Calculated properties

formula  symmetry  case  theory  remark  calculated bandgap energy [eV]
tantalum tungsten sulfide (Ta4WS8)  P-3m1  -  PBE+D3(BJ)  -  0.00
W2S3Se  Pmm2  -  HSE06  -  1.40
W2MoS4Se2  -  atomically thin sheet  HSE06@PBE  -  2.36
GeSi5  Pmma  -0.8% uniaxial strain along [010]  PBEsol  doubtful: the k-points may have missed a band edge, or a crossing of bands  0.40